Calculations on Zn2SnTl2Te4 (C2/m, no. 12) with PET-MAD-S 1.6 (machine-learned potential) (remark: without LO-TO splitting) yield a top zone-centre optical mode of 179 cm⁻¹. Calculations on PdTi2Sb3 (P-4m2, no. 115) (lattice fixed to that of Hf2PdSb3) with PBEsol (remark: without LO-TO splitting) yield a top zone-centre optical mode of 195 cm⁻¹. With r²SCAN, we obtain for ditantalum silicide (I4/mcm, no. 140) (+3% equibiaxial strain in (001), other strain components zero) (remark: without LO-TO splitting) a top zone-centre optical mode of 421 cm⁻¹. With r²SCAN, we obtain for Mo4NbAl (P-3m1, no. 164) (remark: without LO-TO splitting) a top zone-centre optical mode of 380 cm⁻¹. Calculations on YNbN2 (P63/mmc) (+4.5% biaxial strain in the (0001) plane) with HSE06 (remark: without LO-TO splitting) yield a top zone-centre optical mode of 662 cm⁻¹. With HISS, we obtain for MnCrNb2 (Fm-3m, no. 225) (-2% strain applied along the [001] axis) (remark: without LO-TO splitting) a top zone-centre optical mode of 313 cm⁻¹. Calculations on Zr3MnO (Pm-3m) with PBEsol (remark: without LO-TO splitting) yield a top zone-centre optical mode of 556 cm⁻¹. With PBEsol, we obtain for Ti2Nb2TaN5 (P3m1, no. 156) (remark: without LO-TO splitting) a top zone-centre optical mode of 632 cm⁻¹. Calculations on Zn3HgS2Te2 (P3m1, no. 156) with Stillinger-Weber (force field) (remark: without LO-TO splitting) yield a top zone-centre optical mode of 418 cm⁻¹. Calculations on NiLaO3 (Imma, no. 74) with PET-MAD-S 1.6 (machine-learned potential) (remark: without LO-TO splitting) yield a top zone-centre optical mode of 597 cm⁻¹. Calculations on Ti3Sr4O10 (I4/mmm, no. 139) (+0.5% equibiaxial strain in (001)) with r²SCAN (remark: without LO-TO splitting) yield a top zone-centre optical mode of 743 cm⁻¹. With PBEsol, we obtain for Ga2Se2Te (I41md, no. 109) (+4.5% equibiaxial strain in (100), other strain components zero) (remark: without LO-TO splitting) a top zone-centre optical mode of 272 cm⁻¹.